Calculated properties

Calculations on TaNbCo [Fmmm] with DFT-HSE06 (remark: doubtful: it includes the strain energy of another functional's geometry) yield a ΔE<sub>f</sub> of 0.0 eV atom⁻¹. With DFT-HSE06, we obtain for the (110) surface plane of Al<sub>2</sub>CuCoRu<sub>2</sub> [P4/mmm] (4.1 Å thick) (remark: doubtful) a work function φ of 4.4 eV. With DFT-HSE06, we obtain for Al<sub>2</sub>GaBP<sub>4</sub> [P3m1] a calculated widest band gap in the vicinity of the Fermi level of 1.579 eV and a calculated ε(lowest unoccupied) − ε(highest occupied) of 1.579 eV. Calculations on a sheet of ZnMoO4 [C2/c] (1 layer) with HISS yield an electron affinity of 4.3 eV. With MACE-MPA-0 (machine-learned potential), we obtain for Cu<sub>5</sub>Mo [P4/mmm] an average volume per atom of 13 Å^3/atom. Calculations on Ga<sub>2</sub>LuCeO<sub>6</sub> [R32] with DFT-PBEsol yield a reflectance (589 nm) of 15.57 %, a refractive index at 589 nm of 2.303, an extinction coefficient at 589 nm of 0.039, a refractive index at 193 nm of 2.868 and an extinction coefficient at 193 nm of 0.827. Calculations on the (100) surface plane of Sn<sub>6</sub>InRh<sub>4</sub> [I-42m] (10.3 Å thick) with DFT-HSE06 yield a calculated energy gap of 0.0 eV. With DFT-PBEsol, we obtain for the (100) surface plane of Au<sub>2</sub>Mg<sub>5</sub>Ba [Immm] (10.8 Å thick) an electronic DOS in a window of about ±0.2 eV centered on the Fermi energy of 0.627 states/eV per atom. With MS2, we obtain for the (100) surface plane of LiCsCl<sub>2</sub> [P4/nmm] (12.1 Å thick) a calculated energy gap of 5.4 eV. With PET-MAD-S 1.6 (machine-learned potential), we obtain for Y<sub>6</sub>Mg<sub>2</sub>C [C2/m] (remark: doubtful) a bulk modulus K of 51 GPa. With r2SCAN+rVV10, we obtain for Sn<sub>2</sub>S<sub>3</sub>Se [P-1] (remark: doubtful: differences from other cells or methods may come from unequal k-meshes, smearings or other settings) a hole effective mass m<sub>h</sub>* harmonically averaged over directions of 0.669 m0. Calculations on NiLa<sub>3</sub>Si<sub>3</sub> [Imm2] with DFT-HSE06 yield an electronic DOS in a window of about ±0.2 eV centered on the Fermi energy of 0.603 states/eV per atom. Calculations on GaZnMg<sub>6</sub> [P4/mmm] with DFT-PBEsol yield an electronic DOS in a window of about ±0.4 eV centered on the Fermi energy of 0.381 states/eV per atom. Calculations on the (110) surface plane of CuMg<sub>4</sub>O<sub>5</sub> [I4/mmm] (6.3 Å thick) with DFT-HSE06 (remark: doubtful) yield an electron affinity of 3.1 eV. Calculations on a neutral vacant copper site (9-fold site) in Ga<sub>6</sub>Cu<sub>4</sub>La [P-6m2] (33 atoms per supercell, pure elements as reference) with PET-OMat-S (machine-learned potential) yield a ΔE<sub>f</sub> of 0.4 eV. Calculations on a neutral H interstitial in Ca2Pt3AlGe4 [P-4m2] (30-atom cell) with DFT-PBEsol yield an electronic DOS in a window of about ±0.4 eV centered on the Fermi energy of 0.369 states/eV per atom.